First-principles data

According to r2SCAN+rVV10, the reaction EtI → I* + C2H5* (EtI = iodoethane) on clean Ru(0001) (lateral cell area: 1.01 nm²) (remark: not checked against measurements) has an energy of the adsorbed products relative to the separated reactants of -3.34 eV.